First-principles data

Compound, System, Theory, Remark, Result
α-cristobalite SiO2(101) surface with 4.9 single silanols/nm², "etch step (*O)3Si(NH2) + HF(g) + H2O(g) → (*O)3SiF + H2O(g) + NH3(g) (HF replacing NH2, with H2O as the proton's relay), 1.63 nm² slab model", rev-vdW-DF2//r²SCAN+rVV10, r2SCAN+rVV10 missed its lab check on barriers, "activation barrier (from the adsorbed state) 0.45 eV; transition-state energy (relative to the separated reactants) -0.81 eV; reverse barrier (from the adsorbed products) 0.97 eV; overall barrier (largest rise from any state to a later one, desorption included) 1.26 eV"
amorphous InGaZnO4 of low density (5.24 g/cm³), "In atom (bonded to 5 O; to 6 O without the defect; 2.07 Å from the defect) at an O vacancy (charge 0; the missing O was bonded to 2 In and 2 Zn; nearest metals In at 1.7 Å, Zn at 1.9 Å, In at 2.1 Å, Zn at 2.1 Å and Ga at 3.4 Å)", r2SCAN, not checked against measurements; a learned potential made the glass; with the core hole its sign may differ, initial-state In 1s binding-energy shift (relative to its element's mean in the defect-free film) -0.29 eV; initial-state In 1s binding-energy shift (relative to the same atom without the defect) 0.29 eV